Calculated properties

Q: What does LDA give for the (11-20) facet of rhombohedral AgTlO2 (No. 166) (6.9 Å thick layer)?
A: The surface energy σ is 0.72 J m-2.

Q: What does rVV10 give for a two-dimensional (2D) nanosheet of monoclinic PtSn2V2Se10 (No. 8) (2-layer slab) (remark: not the ground state; doubtful)?
A: The workfunction is 5.62 eV.

Task: estimate the PET-OMat-S (machine-learned potential) result for neutral V(Y) in trigonal Mg3Y3PtCuZn (No. 143) (27-atom supercell, elemental reference states).
Answer: ΔEf 2.48 eV

Q: What does rev-vdW-DF2 give for monoclinic ordered GeS0.25Se0.75 (No. 6)?
A: The Hill-averaged shear modulus GH is 19.62 GPa, the VRH Young's modulus is 48.04 GPa and the Voigt-Reuss-Hill Poisson ratio ν_VRH is 0.224.